Relaxed structures from a DFT study of interstitial O at the (11-21)[1-100] symmetric tilt grain boundary in hcp Ti; one O atom per 0.25 nm² of boundary, pulled along its normal at 0 K with the lateral lattice held, 36-site bicrystal 5.1 Å across at its narrowest with boundaries 13 Å apart

They can include metastable forms, forms that only their symmetry keeps from distorting, and reference structures, such as a clean host or a free molecule. Many lattices were held, and may come from another functional. Learned potentials proposed many of the starting structures, and made any amorphous part.

A periodic cell (2 O and 36 Ti atoms), relaxed in PBEsol with the lattice held, which leaves a tensile stress of 18.1 GPa along z:
38
Lattice="5.0243 0 0 2.5122 4.8072 0 0 0 31.4919" pbc="T T T"
Ti 3.882 1.801 0.826
Ti 2.913 4.446 1.999
Ti 5.517 2.816 2.976
Ti 3.508 0.828 3.83
Ti 2.97 3.586 4.777
Ti 5.482 1.753 5.783
Ti 6.036 4.476 6.687
Ti 2.864 2.269 7.52
Ti 1.033 0.079 8.27
Ti 5.389 2.675 9.12
Ti 3.412 0.6 10.013
Ti 3.432 3.594 10.998
Ti 5.38 1.519 11.994
Ti 5.841 4.369 12.822
Ti 3.507 2.742 13.837
Ti 4.904 0.51 14.971
Ti 1.654 2.676 15.931
Ti 4.706 4.658 16.287
Ti 4.093 2.088 17.601
Ti 7.09 4.097 18.4
Ti 1.576 1.369 18.864
O 3.115 2.59 19.468
Ti 4.685 3.788 20.014
Ti 4.146 1.064 20.528
Ti 2.131 3.127 21.328
Ti 1.531 0.45 22.398
Ti 4.577 2.557 23.197
Ti 6.579 4.626 23.949
Ti 2.09 1.934 24.783
Ti 4.018 4.045 25.828
Ti 4.535 1.316 26.613
Ti 6.481 3.407 27.183
O 3.039 4.6 27.686
Ti 2.086 0.993 28.261
Ti 4.049 3.083 28.761
Ti 4.627 0.361 29.566
Ti 1.628 2.56 30.879
Ti 4.525 4.527 31.154

A periodic cell (2 O and 36 Ti atoms), relaxed in PBEsol with the lattice held, which leaves a tensile stress of 17.6 GPa along z:
38
Lattice="5.0243 0 0 2.5122 4.8072 0 0 0 30.934" pbc="T T T"
Ti 3.847 1.901 0.727
Ti 2.97 4.759 2.068
Ti 5.36 3.116 2.761
Ti 3.381 1.016 3.726
Ti 3.317 3.945 4.805
Ti 5.342 1.904 5.662
Ti 5.977 4.558 6.491
Ti 2.784 2.346 7.28
Ti 0.95 0.15 8.065
Ti 5.359 2.798 8.88
Ti 3.313 0.771 9.809
Ti 3.489 3.702 10.842
Ti 5.453 1.597 11.741
Ti 5.622 4.746 12.537
Ti 3.903 2.786 13.795
Ti 4.827 0.301 14.786
Ti 1.577 2.444 15.436
Ti 4.774 4.562 16.136
Ti 4.077 1.933 17.22
Ti 7.107 3.988 17.998
Ti 1.539 1.268 18.554
O 3.11 2.468 19.085
Ti 4.701 3.652 19.599
Ti 4.126 0.944 20.165
Ti 2.152 3.037 20.95
Ti 1.551 0.339 21.971
Ti 4.619 2.459 22.803
Ti 6.617 4.527 23.544
Ti 2.135 1.829 24.347
Ti 4.057 3.944 25.403
Ti 4.567 1.211 26.183
Ti 6.531 3.298 26.725
O 3.084 4.492 27.252
Ti 2.125 0.895 27.827
Ti 4.121 2.978 28.343
Ti 4.648 0.214 29.109
Ti 1.432 2.447 30.352
Ti 4.595 4.508 30.78

A periodic cell (2 O and 36 Ti atoms), relaxed in RPBE with the lattice held, which leaves a compressive stress of 1.0 GPa along z:
38
Lattice="5.1392 0 0 2.5696 4.9171 0 0 0 25.3639" pbc="T T T"
Ti 2.51 0.53 0.381
Ti 3.774 3.093 1.007
Ti 5.322 0.941 1.838
Ti 6.157 3.691 2.491
Ti 2.747 1.505 3.199
Ti 3.662 4.139 3.902
Ti 5.324 1.898 4.594
Ti 6.219 4.566 5.268
Ti 2.782 2.334 5.999
Ti 1.069 0.113 6.687
Ti 5.339 2.797 7.419
Ti 3.665 0.548 8.092
Ti 2.758 3.225 8.784
Ti 1.104 0.941 9.487
Ti 5.402 3.67 10.196
Ti 3.666 1.504 10.847
Ti 2.646 4.269 11.678
Ti 1.341 1.916 12.307
Ti 5.185 4.353 12.94
Ti 4.035 1.669 13.646
Ti 2.371 3.931 14.473
Ti 1.556 1.127 15.063
O 3.23 2.314 15.474
Ti 4.934 3.465 15.89
Ti 4.094 0.71 16.516
Ti 2.366 3.008 17.271
Ti 1.487 0.271 17.962
Ti 4.934 2.582 18.715
Ti 6.626 4.781 19.335
Ti 2.364 2.175 20.088
Ti 4.054 4.356 20.779
Ti 4.896 1.736 21.534
Ti 6.626 3.899 22.16
O 0.62 0.133 22.576
Ti 2.294 1.32 22.988
Ti 4.049 3.433 23.578
Ti 4.953 0.779 24.404
Ti 6.374 3.011 25.111

A periodic cell (2 O and 36 Ti atoms), relaxed in RPBE with the lattice held, which leaves a tensile stress of 3.8 GPa along z:
38
Lattice="5.1392 0 0 2.5696 4.9171 0 0 0 26.1248" pbc="T T T"
Ti 2.51 0.531 0.384
Ti 3.771 3.087 1.018
Ti 5.322 0.922 1.876
Ti 6.121 3.681 2.567
Ti 2.76 1.505 3.288
Ti 3.637 4.139 4.032
Ti 5.338 1.893 4.73
Ti 6.196 4.561 5.423
Ti 2.8 2.324 6.178
Ti 1.042 0.113 6.89
Ti 5.357 2.796 7.644
Ti 3.645 0.547 8.338
Ti 2.776 3.22 9.037
Ti 1.084 0.937 9.777
Ti 5.432 3.68 10.501
Ti 3.66 1.523 11.192
Ti 2.644 4.277 12.049
Ti 1.336 1.917 12.683
Ti 5.183 4.356 13.311
Ti 4.038 1.669 14.084
Ti 2.334 3.919 14.921
Ti 1.565 1.11 15.502
O 3.227 2.312 15.943
Ti 4.914 3.48 16.387
Ti 4.128 0.721 17.003
Ti 2.334 2.997 17.764
Ti 1.497 0.266 18.522
Ti 4.903 2.584 19.295
Ti 6.651 4.782 19.895
Ti 2.348 2.183 20.67
Ti 4.082 4.368 21.427
Ti 4.858 1.729 22.187
Ti 6.641 3.886 22.804
O 0.62 0.137 23.248
Ti 2.281 1.34 23.69
Ti 4.083 3.448 24.27
Ti 4.947 0.781 25.107
Ti 6.372 3.01 25.881

A periodic cell (2 O and 36 Ti atoms), relaxed in RPBE with the lattice held, which leaves a tensile stress of 7.6 GPa along z:
38
Lattice="5.1392 0 0 2.5696 4.9171 0 0 0 26.8858" pbc="T T T"
Ti 2.514 0.497 0.379
Ti 3.775 3.044 1.012
Ti 5.336 0.869 1.899
Ti 6.075 3.655 2.633
Ti 2.791 1.506 3.374
Ti 3.623 4.144 4.166
Ti 5.36 1.895 4.863
Ti 6.182 4.559 5.569
Ti 2.83 2.319 6.351
Ti 1.021 0.123 7.091
Ti 5.378 2.801 7.872
Ti 3.629 0.548 8.582
Ti 2.798 3.218 9.276
Ti 1.063 0.937 10.067
Ti 5.483 3.702 10.81
Ti 3.652 1.569 11.54
Ti 2.65 4.314 12.429
Ti 1.341 1.946 13.067
Ti 5.19 4.378 13.688
Ti 4.055 1.686 14.529
Ti 2.306 3.918 15.376
Ti 1.581 1.107 15.944
O 3.231 2.32 16.415
Ti 4.904 3.501 16.884
Ti 4.166 0.737 17.49
Ti 2.316 2.995 18.257
Ti 1.515 0.264 19.077
Ti 4.883 2.584 19.872
Ti 6.683 4.775 20.459
Ti 2.341 2.177 21.249
Ti 4.108 4.365 22.071
Ti 4.826 1.706 22.84
Ti 6.66 3.858 23.442
O 0.625 0.123 23.914
Ti 2.274 1.338 24.386
Ti 4.118 3.444 24.954
Ti 4.935 0.759 25.798
Ti 6.374 2.984 26.64

A periodic cell (2 O and 36 Ti atoms), relaxed in RPBE with the lattice held, which leaves a tensile stress of 10.2 GPa along z:
38
Lattice="5.1392 0 0 2.5696 4.9171 0 0 0 27.6467" pbc="T T T"
Ti 2.524 0.363 0.526
Ti 3.832 2.799 0.886
Ti 5.148 0.516 1.771
Ti 5.931 3.368 2.72
Ti 2.947 1.39 3.394
Ti 3.578 4.174 4.234
Ti 5.342 1.871 5.14
Ti 6.089 4.568 5.705
Ti 2.794 2.355 6.459
Ti 1.044 0.101 7.363
Ti 5.464 2.809 8.116
Ti 3.639 0.591 8.686
Ti 2.834 3.205 9.595
Ti 0.898 1.071 10.426
Ti 5.615 4.007 11.105
Ti 3.838 1.936 12.056
Ti 2.586 4.57 12.933
Ti 1.323 2.09 13.293
Ti 5.155 4.419 14.06
Ti 4.173 1.684 15.034
Ti 2.249 3.873 15.834
Ti 1.594 1.072 16.382
O 3.228 2.309 16.897
Ti 4.885 3.506 17.405
Ti 4.211 0.733 17.973
Ti 2.304 2.976 18.76
Ti 1.524 0.26 19.634
Ti 4.863 2.586 20.455
Ti 6.703 4.769 21.017
Ti 2.332 2.178 21.836
Ti 4.121 4.38 22.711
Ti 4.783 1.704 23.498
Ti 6.679 3.847 24.065
O 0.626 0.129 24.574
Ti 2.261 1.365 25.093
Ti 4.174 3.481 25.633
Ti 4.826 0.757 26.438
Ti 6.402 2.947 27.411

A periodic cell (2 O and 36 Ti atoms), relaxed in RPBE with the lattice held, which leaves a tensile stress of 12.4 GPa along z:
38
Lattice="5.1392 0 0 2.5696 4.9171 0 0 0 28.4076" pbc="T T T"
Ti 2.522 0.286 0.505
Ti 3.832 2.721 0.867
Ti 5.149 0.429 1.764
Ti 5.912 3.283 2.757
Ti 2.979 1.3 3.427
Ti 3.547 4.11 4.311
Ti 5.363 1.825 5.258
Ti 6.052 4.546 5.858
Ti 2.812 2.344 6.631
Ti 1.027 0.101 7.56
Ti 5.502 2.821 8.339
Ti 3.615 0.628 8.939
Ti 2.866 3.263 9.889
Ti 0.864 1.157 10.772
Ti 5.64 4.09 11.445
Ti 3.833 2.025 12.436
Ti 2.584 4.652 13.332
Ti 1.322 2.171 13.695
Ti 5.149 4.496 14.46
Ti 4.18 1.769 15.485
Ti 2.219 3.93 16.292
Ti 1.6 1.128 16.838
O 3.221 2.368 17.37
Ti 4.868 3.569 17.893
Ti 4.225 0.795 18.454
Ti 2.286 3.021 19.252
Ti 1.54 0.296 20.171
Ti 4.832 2.603 21.006
Ti 6.726 4.768 21.604
Ti 2.31 2.157 22.437
Ti 4.132 4.351 23.357
Ti 4.763 1.659 24.156
Ti 6.689 3.803 24.715
O 0.627 0.086 25.239
Ti 2.248 1.327 25.772
Ti 4.199 3.442 26.316
Ti 4.806 0.685 27.123
Ti 6.406 2.878 28.15

A periodic cell (2 O and 36 Ti atoms), relaxed in RPBE with the lattice held, which leaves a tensile stress of 14.0 GPa along z:
38
Lattice="5.1392 0 0 2.5696 4.9171 0 0 0 29.1685" pbc="T T T"
Ti 2.507 0.174 0.453
Ti 3.826 2.608 0.86
Ti 5.152 0.304 1.775
Ti 5.893 3.164 2.771
Ti 3.004 1.182 3.462
Ti 3.513 3.999 4.405
Ti 5.393 1.767 5.351
Ti 6.034 4.513 6.016
Ti 2.842 2.33 6.831
Ti 0.998 0.125 7.748
Ti 5.515 2.859 8.565
Ti 3.585 0.688 9.227
Ti 2.895 3.372 10.176
Ti 0.835 1.274 11.117
Ti 5.654 4.208 11.808
Ti 3.829 2.15 12.805
Ti 2.585 4.762 13.719
Ti 1.336 2.277 14.124
Ti 5.138 4.594 14.877
Ti 4.189 1.877 15.94
Ti 2.203 4.012 16.749
Ti 1.608 1.213 17.296
O 3.219 2.451 17.842
Ti 4.857 3.656 18.372
Ti 4.242 0.882 18.93
Ti 2.271 3.082 19.738
Ti 1.566 0.349 20.705
Ti 4.799 2.61 21.541
Ti 6.755 4.755 22.207
Ti 2.279 2.098 23.044
Ti 4.144 4.281 24.01
Ti 4.744 1.565 24.819
Ti 6.697 3.709 25.378
O 3.196 4.914 25.906
Ti 2.238 1.235 26.451
Ti 4.213 3.354 26.999
Ti 4.796 0.571 27.808
Ti 6.415 2.774 28.871

A periodic cell (2 O and 36 Ti atoms), relaxed in RPBE with the lattice held, which leaves a tensile stress of 15.1 GPa along z:
38
Lattice="5.1392 0 0 2.5696 4.9171 0 0 0 29.9294" pbc="T T T"
Ti 2.493 0.078 0.352
Ti 3.842 2.501 0.888
Ti 5.202 0.197 1.816
Ti 5.906 3.064 2.787
Ti 3.048 1.073 3.527
Ti 3.496 3.9 4.516
Ti 5.44 1.721 5.443
Ti 6.049 4.481 6.178
Ti 2.887 2.315 7.026
Ti 0.981 0.144 7.927
Ti 5.527 2.894 8.777
Ti 3.565 0.74 9.508
Ti 2.937 3.478 10.435
Ti 0.815 1.386 11.432
Ti 5.666 4.312 12.162
Ti 3.803 2.267 13.138
Ti 2.584 4.877 14.069
Ti 1.37 2.381 14.601
Ti 5.101 4.685 15.316
Ti 4.183 1.981 16.404
Ti 2.195 4.107 17.218
Ti 1.61 1.313 17.778
O 3.218 2.546 18.321
Ti 4.853 3.752 18.845
Ti 4.245 0.98 19.414
Ti 2.259 3.166 20.227
Ti 1.601 0.414 21.234
Ti 4.77 2.624 22.078
Ti 6.79 4.746 22.808
Ti 2.252 2.041 23.654
Ti 4.164 4.207 24.658
Ti 4.75 1.476 25.47
Ti 6.71 3.623 26.041
O 3.207 4.828 26.563
Ti 2.246 1.144 27.106
Ti 4.228 3.266 27.666
Ti 4.815 0.478 28.481
Ti 6.465 2.688 29.563

A periodic cell (2 O and 36 Ti atoms), relaxed in RPBE with the lattice held, which leaves a tensile stress of 15.4 GPa along z:
38
Lattice="5.1392 0 0 2.5696 4.9171 0 0 0 30.6904" pbc="T T T"
Ti 2.358 0.09 0.158
Ti 4.049 2.329 0.721
Ti 2.532 4.799 1.768
Ti 5.765 2.934 3.013
Ti 3.273 1.047 3.586
Ti 3.407 3.854 4.658
Ti 5.376 1.719 5.675
Ti 5.963 4.493 6.347
Ti 2.835 2.335 7.225
Ti 0.96 0.142 8.147
Ti 5.54 2.908 9.007
Ti 3.564 0.761 9.711
Ti 2.961 3.535 10.696
Ti 5.73 1.428 11.751
Ti 5.755 4.454 12.39
Ti 3.866 2.539 13.56
Ti 4.993 0.12 14.578
Ti 1.495 2.384 15.16
Ti 4.958 4.647 15.904
Ti 4.136 1.949 16.935
Ti 2.176 4.119 17.751
Ti 1.581 1.333 18.329
O 3.198 2.552 18.86
Ti 4.829 3.766 19.366
Ti 4.223 0.993 19.959
Ti 2.242 3.179 20.768
Ti 1.614 0.421 21.785
Ti 4.778 2.623 22.626
Ti 6.808 4.748 23.375
Ti 2.266 2.035 24.222
Ti 4.211 4.19 25.233
Ti 4.801 1.462 26.039
Ti 6.762 3.607 26.642
O 3.253 4.821 27.142
Ti 2.303 1.119 27.671
Ti 4.27 3.253 28.254
Ti 4.889 0.52 29.069
Ti 1.498 2.738 30.075

A periodic cell (2 O and 36 Ti atoms), relaxed in RPBE with the lattice held, which leaves a tensile stress of 15.0 GPa along z:
38
Lattice="5.1392 0 0 2.5696 4.9171 0 0 0 31.4513" pbc="T T T"
Ti 4.051 2.199 0.57
Ti 7.5 4.554 1.546
Ti 5.767 2.603 2.934
Ti 3.436 0.896 3.723
Ti 2.836 3.678 4.608
Ti 5.574 1.762 5.71
Ti 6.103 4.587 6.653
Ti 2.864 2.368 7.441
Ti 1.015 0.097 8.268
Ti 5.481 2.792 9.061
Ti 3.447 0.697 9.996
Ti 3.598 3.7 11.097
Ti 5.567 1.565 11.992
Ti 5.813 4.765 12.771
Ti 4.062 2.828 14.16
Ti 4.94 0.267 15.149
Ti 1.593 2.476 15.773
Ti 4.944 4.706 16.534
Ti 4.163 2.005 17.521
Ti 2.193 4.177 18.336
Ti 1.594 1.392 18.924
O 3.21 2.604 19.448
Ti 4.838 3.814 19.952
Ti 4.225 1.041 20.549
Ti 2.242 3.221 21.352
Ti 1.608 0.453 22.36
Ti 4.757 2.638 23.204
Ti 6.794 4.751 23.954
Ti 2.236 2.019 24.801
Ti 4.17 4.167 25.806
Ti 4.762 1.433 26.609
Ti 6.714 3.577 27.209
O 3.205 4.785 27.711
Ti 2.252 1.08 28.229
Ti 4.223 3.213 28.824
Ti 4.821 0.466 29.637
Ti 1.48 2.679 30.627
Ti 4.83 4.908 31.388

A periodic cell (2 O and 36 Ti atoms), relaxed in RPBE with the lattice held, which leaves a tensile stress of 15.6 GPa along z:
38
Lattice="5.1392 0 0 2.5696 4.9171 0 0 0 32.2122" pbc="T T T"
Ti 4.104 2.081 0.454
Ti 2.31 4.377 1.561
Ti 5.752 2.381 2.982
Ti 3.413 0.711 3.837
Ti 2.77 3.512 4.682
Ti 5.659 1.579 5.747
Ti 6.066 4.488 6.767
Ti 2.883 2.34 7.593
Ti 0.968 0.131 8.497
Ti 5.494 2.899 9.321
Ti 3.333 0.892 10.342
Ti 3.653 3.874 11.408
Ti 5.58 1.76 12.25
Ti 3.243 0.088 13.106
Ti 4.112 3.01 14.526
Ti 4.889 0.388 15.634
Ti 1.687 2.547 16.259
Ti 4.912 4.719 17.015
Ti 4.171 2.035 18.068
Ti 7.321 4.195 18.858
Ti 1.596 1.414 19.438
O 3.21 2.627 19.979
Ti 4.834 3.843 20.487
Ti 4.235 1.065 21.083
Ti 2.238 3.236 21.887
Ti 1.623 0.463 22.92
Ti 4.752 2.635 23.771
Ti 6.81 4.742 24.534
Ti 2.235 1.998 25.387
Ti 4.187 4.144 26.416
Ti 4.762 1.398 27.22
Ti 6.731 3.536 27.818
O 3.216 4.752 28.324
Ti 2.261 1.047 28.866
Ti 4.241 3.183 29.447
Ti 4.826 0.43 30.236
Ti 1.51 2.665 31.283
Ti 4.738 4.839 32.041

A periodic cell (2 O and 36 Ti atoms), relaxed in RPBE with the lattice held, which leaves a tensile stress of 15.6 GPa along z:
38
Lattice="5.1392 0 0 2.5696 4.9171 0 0 0 32.9731" pbc="T T T"
Ti 4.164 2.082 0.192
Ti 7.319 4.219 1.52
Ti 5.661 2.233 3.08
Ti 3.301 0.527 4.013
Ti 2.709 3.378 4.741
Ti 0.806 1.294 5.833
Ti 5.946 4.355 6.826
Ti 2.867 2.31 7.722
Ti 0.978 0.185 8.725
Ti 5.605 3.055 9.617
Ti 3.041 1.196 10.614
Ti 3.705 4.03 11.701
Ti 5.684 1.966 12.422
Ti 3.326 0.254 13.362
Ti 4.25 3.182 14.951
Ti 4.812 0.376 16.294
Ti 1.815 2.474 16.8
Ti 4.892 4.592 17.611
Ti 4.141 1.968 18.697
Ti 2.181 4.154 19.422
Ti 1.567 1.394 20.004
O 3.194 2.593 20.576
Ti 4.815 3.824 21.063
Ti 4.229 1.034 21.678
Ti 2.224 3.203 22.467
Ti 1.608 0.438 23.506
Ti 4.756 2.621 24.356
Ti 6.802 4.74 25.107
Ti 2.243 2.006 25.958
Ti 4.194 4.16 26.994
Ti 4.76 1.413 27.784
Ti 6.743 3.539 28.399
O 3.224 4.771 28.887
Ti 2.282 1.053 29.459
Ti 4.239 3.208 30.037
Ti 4.848 0.479 30.768
Ti 1.52 2.768 31.848
Ti 4.614 4.896 32.658

A periodic cell (36 Ti atoms), relaxed in r2SCAN with the lattice held, which leaves a tensile stress of 0.1 GPa along z:
36
Lattice="5.0914 0 0 2.5457 4.8714 0 0 0 25.128" pbc="T T T"
Ti 2.524 0.332 0.193
Ti 3.79 2.907 0.946
Ti 5.432 0.822 1.802
Ti 6.051 3.723 2.438
Ti 2.701 1.529 3.176
Ti 3.665 4.103 3.928
Ti 5.265 1.851 4.474
Ti 6.195 4.465 5.204
Ti 2.821 2.262 5.953
Ti 0.994 0.175 6.626
Ti 5.256 2.843 7.375
Ti 3.641 0.587 8.106
Ti 2.694 3.204 8.649
Ti 1.111 0.906 9.403
Ti 5.402 3.586 10.138
Ti 3.471 1.619 10.778
Ti 2.566 4.405 11.632
Ti 1.288 2.106 12.385
Ti 5.105 4.54 12.757
Ti 3.843 1.962 13.511
Ti 2.202 4.047 14.366
Ti 1.577 1.152 15.002
Ti 4.927 3.346 15.738
Ti 3.968 0.771 16.488
Ti 2.364 3.02 17.041
Ti 1.438 0.404 17.769
Ti 4.814 2.608 18.516
Ti 6.634 4.7 19.19
Ti 2.373 2.033 19.938
Ti 3.993 4.287 20.665
Ti 4.936 1.666 21.217
Ti 6.521 3.963 21.968
Ti 2.232 1.283 22.703
Ti 4.155 3.257 23.34
Ti 5.062 0.472 24.197
Ti 6.343 2.769 24.947

A periodic cell (36 Ti atoms), relaxed in r2SCAN with the lattice held, which leaves a tensile stress of 4.9 GPa along z:
36
Lattice="5.0914 0 0 2.5457 4.8714 0 0 0 25.8819" pbc="T T T"
Ti 2.536 0.306 0.178
Ti 3.801 2.883 0.963
Ti 5.466 0.793 1.851
Ti 6.026 3.708 2.511
Ti 2.731 1.525 3.272
Ti 3.64 4.102 4.062
Ti 5.293 1.85 4.604
Ti 6.171 4.467 5.361
Ti 2.836 2.26 6.13
Ti 0.972 0.174 6.825
Ti 5.275 2.837 7.594
Ti 3.609 0.583 8.35
Ti 2.716 3.202 8.894
Ti 1.081 0.906 9.682
Ti 5.421 3.593 10.444
Ti 3.44 1.632 11.103
Ti 2.559 4.415 11.991
Ti 1.279 2.121 12.775
Ti 5.097 4.557 13.12
Ti 3.832 1.978 13.904
Ti 2.169 4.068 14.791
Ti 1.603 1.159 15.45
Ti 4.901 3.342 16.213
Ti 3.991 0.765 17.001
Ti 2.337 3.016 17.545
Ti 1.458 0.4 18.303
Ti 4.792 2.605 19.071
Ti 6.657 4.691 19.766
Ti 2.354 2.026 20.535
Ti 4.021 4.282 21.293
Ti 4.914 1.664 21.834
Ti 6.549 3.958 22.623
Ti 2.209 1.272 23.385
Ti 4.193 3.23 24.045
Ti 5.074 0.448 24.932
Ti 6.354 2.741 25.718

A periodic cell (36 Ti atoms), relaxed in r2SCAN with the lattice held, which leaves a tensile stress of 8.6 GPa along z:
36
Lattice="5.0914 0 0 2.5457 4.8714 0 0 0 26.6357" pbc="T T T"
Ti 2.574 0.245 0.147
Ti 3.841 2.822 0.973
Ti 0.455 0.728 1.894
Ti 6.003 3.692 2.582
Ti 2.773 1.53 3.375
Ti 3.641 4.101 4.213
Ti 5.321 1.837 4.716
Ti 6.167 4.443 5.511
Ti 2.879 2.247 6.3
Ti 0.937 0.194 7.028
Ti 5.287 2.869 7.818
Ti 3.586 0.604 8.612
Ti 2.721 3.213 9.116
Ti 1.043 0.913 9.952
Ti 5.45 3.622 10.746
Ti 3.362 1.714 11.434
Ti 2.521 4.49 12.355
Ti 1.241 2.196 13.182
Ti 5.06 4.632 13.463
Ti 3.794 2.055 14.29
Ti 7.178 4.15 15.212
Ti 1.633 1.184 15.9
Ti 4.861 3.346 16.694
Ti 3.992 0.775 17.532
Ti 2.313 3.039 18.034
Ti 1.467 0.434 18.828
Ti 4.754 2.63 19.619
Ti 6.698 4.681 20.347
Ti 2.347 2.005 21.138
Ti 4.047 4.271 21.933
Ti 4.913 1.663 22.436
Ti 6.59 3.963 23.272
Ti 2.184 1.255 24.066
Ti 4.271 3.163 24.754
Ti 5.114 0.387 25.674
Ti 6.393 2.681 26.501

A periodic cell (36 Ti atoms), relaxed in r2SCAN with the lattice held, which leaves a tensile stress of 11.7 GPa along z:
36
Lattice="5.0914 0 0 2.5457 4.8714 0 0 0 27.3895" pbc="T T T"
Ti 2.567 0.197 0.126
Ti 3.836 2.778 0.974
Ti 0.49 0.685 1.944
Ti 5.957 3.664 2.639
Ti 2.794 1.528 3.475
Ti 3.621 4.093 4.342
Ti 5.34 1.837 4.851
Ti 6.147 4.431 5.662
Ti 2.904 2.251 6.475
Ti 0.918 0.195 7.225
Ti 5.308 2.881 8.043
Ti 3.568 0.606 8.847
Ti 2.743 3.223 9.357
Ti 1.024 0.915 10.228
Ti 5.501 3.653 11.062
Ti 3.331 1.76 11.756
Ti 2.529 4.537 12.728
Ti 1.252 2.245 13.574
Ti 5.071 4.681 13.82
Ti 3.802 2.102 14.667
Ti 7.148 4.194 15.638
Ti 1.682 1.216 16.333
Ti 4.843 3.351 17.169
Ti 4.017 0.786 18.036
Ti 2.297 3.041 18.547
Ti 1.491 0.446 19.355
Ti 4.735 2.628 20.17
Ti 6.72 4.684 20.921
Ti 2.329 1.996 21.737
Ti 4.069 4.272 22.543
Ti 4.895 1.655 23.053
Ti 6.614 3.963 23.923
Ti 2.137 1.225 24.757
Ti 4.307 3.119 25.452
Ti 5.109 0.342 26.424
Ti 6.386 2.633 27.27

A periodic cell (36 Ti atoms), relaxed in r2SCAN with the lattice held, which leaves a tensile stress of 14.2 GPa along z:
36
Lattice="5.0914 0 0 2.5457 4.8714 0 0 0 28.1434" pbc="T T T"
Ti 2.557 0.133 0.115
Ti 3.829 2.715 0.98
Ti 0.513 0.623 1.989
Ti 5.916 3.607 2.691
Ti 2.82 1.5 3.57
Ti 3.605 4.068 4.459
Ti 5.361 1.83 5
Ti 6.133 4.419 5.816
Ti 2.92 2.251 6.647
Ti 0.907 0.184 7.427
Ti 5.332 2.887 8.26
Ti 3.557 0.606 9.076
Ti 2.767 3.239 9.616
Ti 1.008 0.935 10.506
Ti 5.55 3.699 11.386
Ti 3.312 1.813 12.087
Ti 2.545 4.592 13.098
Ti 1.269 2.303 13.965
Ti 5.088 4.739 14.185
Ti 3.817 2.157 15.052
Ti 7.132 4.25 16.061
Ti 1.73 1.266 16.763
Ti 4.825 3.372 17.642
Ti 4.041 0.804 18.532
Ti 2.284 3.041 19.074
Ti 1.513 0.451 19.89
Ti 4.728 2.621 20.721
Ti 6.738 4.69 21.499
Ti 2.315 1.986 22.331
Ti 4.092 4.268 23.149
Ti 4.879 1.633 23.689
Ti 6.64 3.936 24.58
Ti 2.098 1.171 25.46
Ti 4.333 3.06 26.159
Ti 5.101 0.281 27.17
Ti 6.376 2.569 28.036

A periodic cell (36 Ti atoms), relaxed in r2SCAN with the lattice held, which leaves a tensile stress of 15.9 GPa along z:
36
Lattice="5.0914 0 0 2.5457 4.8714 0 0 0 28.8972" pbc="T T T"
Ti 2.536 0.022 0.109
Ti 3.807 2.602 0.985
Ti 0.512 0.515 2.018
Ti 5.874 3.495 2.722
Ti 2.845 1.413 3.644
Ti 3.577 4.015 4.548
Ti 5.386 1.808 5.155
Ti 6.107 4.42 5.981
Ti 2.92 2.263 6.823
Ti 0.909 0.173 7.623
Ti 5.361 2.889 8.463
Ti 3.538 0.628 9.289
Ti 2.799 3.291 9.897
Ti 0.985 1.022 10.8
Ti 5.594 3.81 11.724
Ti 3.316 1.921 12.428
Ti 2.568 4.706 13.462
Ti 1.293 2.415 14.339
Ti 5.111 4.852 14.556
Ti 3.84 2.271 15.433
Ti 7.134 4.357 16.468
Ti 1.774 1.377 17.171
Ti 4.801 3.459 18.095
Ti 4.071 0.856 18.999
Ti 2.262 3.062 19.607
Ti 1.54 0.452 20.436
Ti 4.727 2.608 21.275
Ti 6.734 4.7 22.072
Ti 2.287 1.988 22.914
Ti 4.112 4.247 23.739
Ti 4.848 1.581 24.346
Ti 6.662 3.851 25.252
Ti 2.054 1.062 26.173
Ti 4.329 2.952 26.876
Ti 5.08 0.167 27.91
Ti 6.354 2.458 28.786

A periodic cell (36 Ti atoms), relaxed in r2SCAN with the lattice held, which leaves a tensile stress of 17.0 GPa along z:
36
Lattice="5.0914 0 0 2.5457 4.8714 0 0 0 29.6511" pbc="T T T"
Ti 5.057 4.763 0.119
Ti 3.782 2.466 1.002
Ti 0.499 0.382 2.047
Ti 5.832 3.359 2.749
Ti 2.873 1.29 3.724
Ti 3.544 3.948 4.64
Ti 5.404 1.769 5.312
Ti 6.083 4.411 6.154
Ti 2.917 2.258 6.998
Ti 0.911 0.154 7.815
Ti 5.392 2.877 8.67
Ti 3.51 0.659 9.512
Ti 2.833 3.356 10.191
Ti 0.956 1.145 11.108
Ti 5.633 3.948 12.079
Ti 3.333 2.051 12.783
Ti 2.594 4.837 13.829
Ti 6.41 2.541 14.711
Ti 2.592 0.106 14.943
Ti 3.868 2.401 15.827
Ti 7.15 4.486 16.872
Ti 1.817 1.51 17.576
Ti 4.776 3.577 18.549
Ti 4.107 0.919 19.467
Ti 2.239 3.094 20.144
Ti 1.571 0.444 20.986
Ti 4.735 2.596 21.836
Ti 6.732 4.704 22.651
Ti 2.263 1.987 23.497
Ti 4.137 4.212 24.338
Ti 4.816 1.515 25.015
Ti 6.696 3.724 25.934
Ti 2.013 0.921 26.908
Ti 4.316 2.817 27.611
Ti 5.055 0.03 28.656
Ti 1.238 2.327 29.538

A periodic cell (36 Ti atoms), relaxed in r2SCAN with the lattice held, which leaves a tensile stress of 17.8 GPa along z:
36
Lattice="5.0914 0 0 2.5457 4.8714 0 0 0 30.4049" pbc="T T T"
Ti 5.035 4.594 0.125
Ti 3.758 2.293 1.012
Ti 0.485 0.211 2.065
Ti 5.79 3.191 2.776
Ti 2.903 1.135 3.787
Ti 3.515 3.847 4.719
Ti 5.425 1.694 5.448
Ti 6.056 4.378 6.305
Ti 2.926 2.239 7.163
Ti 0.898 0.146 8.003
Ti 5.432 2.895 8.884
Ti 3.482 0.731 9.747
Ti 2.864 3.462 10.487
Ti 0.928 1.311 11.425
Ti 5.673 4.126 12.427
Ti 3.344 2.234 13.141
Ti 5.16 0.15 14.193
Ti 6.428 2.722 15.081
Ti 2.61 0.287 15.325
Ti 3.888 2.586 16.212
Ti 7.166 4.671 17.264
Ti 1.857 1.691 17.979
Ti 4.748 3.746 18.979
Ti 4.141 1.026 19.92
Ti 2.21 3.164 20.659
Ti 1.613 0.458 21.523
Ti 4.723 2.584 22.401
Ti 6.742 4.683 23.238
Ti 2.237 1.952 24.097
Ti 4.155 4.137 24.954
Ti 4.786 1.415 25.686
Ti 6.724 3.57 26.621
Ti 1.972 0.754 27.632
Ti 4.303 2.646 28.343
Ti 2.485 4.729 29.395
Ti 1.217 2.158 30.282
